| Crystal | Space group | Case | Method | Remark | Reciprocal of the direction-averaged inverse hole effective mass [m_e] |
|---|---|---|---|---|---|
| hexagonal RbTe | P6̄2m | at 2 GPa | PBEsol | doubtful: the gap is so narrow that the bands may be inverted | 1.050 |